formula & symmetry & system & method & density of states within about 0.2 eV of the Fermi level [states/eV per atom] \\
\hline
platinum nickel silicide PtNiSi$_{2}$ & #31 & (1 0 0) face, 7.0 Å film & DFT-PBE & 0.436 \\